We ran r²SCAN on the (10-1) surface of K4Mo2O6S2·3H2O [C2/c] (ending in K over S, from the bulk band edges) and found that its electron affinity (EA) is 2.17 eV.
When a statistically disordered mixed crystal of Mg0.625Cr0.375O [Fm-3m, cubic] is calculated with r²SCAN (remark: The cell didn't keep the structure that is given, since it was strained by 7%, so its values are those of a distorted form), the mean Mg–O bond distance in the given structure is 2.13 Å and the mean Cr–O bond distance in the given structure is 2.21 Å.